Computed values

Task: estimate the r2SCAN on r2SCAN+rVV10 geometries result for a free-standing (001) film of 6 cation layers cut from monoclinic (P21/c) ZrO2 (2×1 cell, bare, doped with 1 Nb for Zr and 1 N for O per 54 Å² cell, dopants in the outermost cation layer) (remark: not checked against measurements).
Answer: Nb dopant solution energy vs. monoclinic NbON taken in and monoclinic ZrO$_2$ expelled -0.208 eV per Nb and doping-induced change in the vacuum level difference (dopant-side surface minus opposite surface) -0.29 eV